DFT results

H_fcc/Ru(0001) at θ_H = 1, C atom (in C6H18N3Sn; bonded to 3 H and N; one of 6 alike) of reacted Sn(NMe2)4 (split into C6H18N3Sn (on Ru) and C2H7N (with H from the slab, with no bond to the surface)), coverage 0.99 per nm² by r2SCAN ΔSCF on r2SCAN+rVV10 geometries (remark: not checked against measurements; other products may be lower) => initial-state contribution to the C 1s core-level shift relative to C bonded to 3 H and N in gas-phase Sn(NMe2)4, after adding the work function of the adsorbate-free surface 0.77 eV
gaseous Ga(NMe2)2(OiPr) by PBE0-D3(BJ) => electric dipole moment 1.33 D, HOMO level -5.87 eV, calculated HOMO-LUMO separation 5.57 eV, zero-point correction 687.6 kJ/mol, standard absolute molar entropy, 298 K 540 J/(mol K), strongest IR band position (harmonic) 2970 cm⁻¹
OSG network (SiCOH) of composition Si27C18O45H54 with 1.5 silicon atoms per CH3 group, one Kr atom, at one cell's lowest site, centred 2.87 Å from the nearest atom of the undisturbed glass, closest contact Kr to H 2.97 Å by PBE0-D3(BJ) on r2SCAN+rVV10 geometries (remark: not checked against measurements; the glass is a bond-switching model) => incorporation energy relative to the isolated gas species (negative if bound) -0.24 eV
amorphous InGaZnO4 cooled from the melt at 3 K/ps, Ga atom (bonded to 4 O; 3.47 Å from the defect) at an O vacancy holding one H (charge +1; as H on metal; the missing O was bonded to 3 In; nearest metals In at 1.9 Å, In at 2.2 Å, In at 2.3 Å, Ga at 2.9 Å and Ga at 3.5 Å) by LAK on r2SCAN geometries (remark: such values missed their lab check; a learned potential made the glass) => ⁷¹Ga quadrupole coupling constant (C_Q) 11.0 MHz
amorphous In-Ga-Zn oxide (In:Ga:Zn = 2:1:2), In atom (with a share of the trapped electrons; neighbours O at 2.09, 2.15, 2.26 and 2.35 Å; nearest metal In at 2.81 Å; 2.55 Å from the defect) at interstitial H (charge -1; as a hydroxyl; nearest metals Zn at 2.3 Å, Zn at 2.4 Å, In at 2.5 Å, In at 2.7 Å and In at 3.3 Å) by HSE06 ΔSCF on r2SCAN geometries (remark: not checked against measurements; a learned potential made the glass; metals trap two of the electrons, and in HSE06 such forms are almost never as stable as charge +1; includes a lasting rearrangement of the glass; without the cell's charged background, about 0.2 eV higher per unit of positive charge) => In 3d binding energy relative to the average for indium in the defect-free film -0.45 eV
wurtzite GaN (#186), H-N pair (H(i)–N(i)), charge +1, spin 1/2, about C1 symmetry, nucleus: N with 1 N at 1.34 Å and 2 Ga at 1.91 to 1.92 Å, part of the defect and with the most spin by r2SCAN on HSE06 geometries => ¹⁴N NQCC -3.60 MHz, atomic spin population (Voronoi partitioning) 0.633 electrons
clean Cu(111), reaction [C5H9O2]* + HfCp(NMe2)3 → NMe2* + [C5H9O2]Hf(C5H5)(NMe2)2* (HfCp(NMe2)3 = (cyclopentadienyl)tris(dimethylamido)hafnium) at a full inhibitor layer of pivalic acid (bound by tBuCOOH → C5H9O2* + ½ H2; 3.4 per nm²), 1.48 nm² cell, gas at 10 Pa by transition-state theory on optB88-vdW//r2SCAN+rVV10 (remark: not checked against measurements; a higher saddle may lie on the way; a surface atom is drawn up, over an unknown barrier; an unconfirmed saddle; with estimated vibrations) => log10 of the rate constant from the adsorbed state in s⁻¹ at 250 °C -8.3
acid ionization [Ge(C6H4O2)(OH)2(H2O)](aq) ⇌ H⁺(aq) + [Ge(C6H4O2)(OH)3]⁻(aq), ligand, in any protonation state: catecholate by DLPNO-CCSD(T)/CBS//B3LYP-D4 plus ωB97M-V/SMD solvation with no outer waters and a literature proton hydration energy (remark: the same calculation in ωB97M-V/SMD missed its lab check; the method's mean absolute error on like measurements is 4.4 log units) => −log Ka at 25 °C 2.3